When zinc molybdenum oxide (ZnMoO4) (P2/c) (-3% (100) biaxial strain) is calculated with r2SCAN, the lowest zone-center optical phonon frequency (negative if imaginary) is 103.3 cm^-1.
When Ga4NP2As (P-4m2) is calculated with PBEsol on HSE06 bands + spin-orbit coupling, the orientation-averaged electron mobility at 300 K is 2130 cm²/(V s), the basal-plane electron mobility at 300 K is 2005 cm²/(V s), the c-axis electron mobility at 300 K is 2380 cm²/(V s), the μ_h (300 K, directional average) is 246.1 cm²/(V s), the hole mobility within the (001) plane at 300 K is 303.1 cm²/(V s) and the μ_h along c at 300 K is 132.1 cm²/(V s).